1. cubic perovskite SrSiO₃: DFT (r2SCAN) electron effective mass m* 0.35 m_0
2. KAgSe (space group P4/nmm, tetragonal): r2SCAN+rVV10 (remark: or more) hole effective mass in the heaviest direction 50 m_0
3. Li3Pd2Pt (space group P-3m1): DFT-PBEsol bulk resistivity at room temperature 4.1 μΩ cm
4. CsBeVO₄ (space group F-43m, cubic): G₀W₀@r2SCAN, before the exciton calculated G0W0 band gap without excitonic effects 5.96 eV
5. LiCa₂Ga (space group Fm-3m, cubic): DFT-PBEsol volume 25.3 Å3/atom
6. LiSb₅S₈ (space group P-1, triclinic): r2SCAN+rVV10 (remark: without LO-TO splitting) highest Γ-point phonon frequency 391 1/cm
7. Sm₂MgCuAs₃ (space group P6₃mc, hexagonal), temperature: 300: Boltzmann equation in PET-OMat, on a structure that the potential relaxed and DFT didn't directionally averaged lattice contribution to the thermal conductivity at 300 K (MLFF + BTE) 4.59 W m-1 K-1, κL along the highest-κL direction (BTE, MLIP, 300 K) 5.63 W m-1 K-1, lowest directional lattice thermal conductivity at 300 K from the Boltzmann transport equation with a machine-learning interatomic potential 2.49 W m-1 K-1, anisotropy factor κ_lat(max)/κ_lat(min) at T = 300 K from the BTE with MLIP force constants 2.26, average lattice thermal conductivity without isotope scattering at 300 K from the Boltzmann transport equation with a machine-learned interatomic potential 4.66 W m-1 K-1, mean relative phonon linewidth at 300 K (BTE, machine-learning potential) 1.3 %
8. K3Sc2V3O12 (space group C2/c): hybrid DFT (HSE06) calculated Eg (direct) 4.96 eV
9. Rb₂Lu₂HfO₆ (space group Cm, monoclinic): r2SCAN+rVV10 calculated bandgap energy 4.23 eV
10. SmTaO4 (space group P2/c): DFT (r2SCAN) formation energy from the elements -3.54 eV/atom
11. 1T-ZrSe2 (space group P-3m1): r2SCAN+D4 electron effective mass m* 0.57 m_0
12. Nb2RhH2 (space group I4/mmm): DFT-PBE volume 10.7 Å3/atom
13. BaMgSn (space group P4/nmm): DFT (r2SCAN) formation energy from the elements -0.70 eV/atom
14. PbMgSb₂I₄ (space group P3m1, trigonal): r2SCAN+rVV10 density 5.47 g/cm^3, atomisation energy per atom 2.73 eV/atom
15. RbMgAlF₆ (space group Imma, orthorhombic): DFT (r2SCAN) magnetization M 0.00 μB/atom
16. α-WO₃ (space group P4/nmm, tetragonal): r2SCAN+D4 density 6.94 g/cm^3, signed distance to the hull of all other phases (positive above) 13 meV per atom [experimental value: WO3 (P21/c): density = 7.16 g/cm³ (crystalline, approximate)]